formula, symmetry, system, method, specific surface energy [J/m²]
Sr6Te3SeS2, C2/m, "(10-1) face, top layer Sr6Te3SeS2, then Sr6Te3SeS2", r²SCAN+rVV10, 0.46
Na2(NH3)2B12H12, P-3m1, "(01-11) face, top layer a half-occupied layer of H, then a half-occupied layer of H and H2B", r²SCAN+rVV10, 0.16
LaPtGa, Pnma, "(001) face, top layer Ga, then Pt", r²SCAN, 1.27
K2ReOCl5, Pnma, "(100) face, top layer a half-occupied layer of Cl, then Cl", r²SCAN+rVV10, 0.25
B2 YZn, -, "(110) face, top layer YZn, then YZn", r²SCAN, 1.17
CrGe, P213, "(110) face, top layer Ge, then CrGe", r²SCAN, 1.02
MnAu4, I4/m, "(121) face, top layer MnAu4, then MnAu4", r²SCAN, 1.02
TaNb4Se2S2, C2/m, "(100) face, top layer S, then Nb", r²SCAN, 0.92
In2GeTe, I-42d, "(110) surface, ending in In over GeTe", r²SCAN+rVV10, 0.57
L10 PdZn, -, "(100) face, top layer a half-occupied layer of Pd, then Zn", r²SCAN, 1.71
Ti2Te3, P21/m, "(10-2) surface, ending in Te over Te, Ti and Ti", r²SCAN+rVV10, 0.53
EuPdTl2, Cmcm, "(010) face, top layer Eu, then 2 Tl", r²SCAN, 0.55